First-principles data

We ran r²SCAN+rVV10 on AlInSe₃ monolayer, α-In₂Se₃ structure, selenium-aluminum-selenium-indium-selenium from the bottom (relaxed from polar initial positions, fourfold metal on the lower side, sixfold on the upper) (remark: not checked against measurements; another form is lower than the polar one) and found that its shortest Al-Se distance (Al with 4 neighbors) is 2.30 Å, its longest Al-Se distance (Al with 4 neighbors) is 2.49 Å, its shortest In-Se distance (In with 6 neighbors) is 2.64 Å and its longest In-Se distance (In with 6 neighbors) is 2.85 Å.